Crystal, Space group, System, Method, Calculated minimum direct band gap [eV]
rhombohedral Cd4Hg3S6Se, No. 160, under 2 GPa, HISS+SOC, 0.969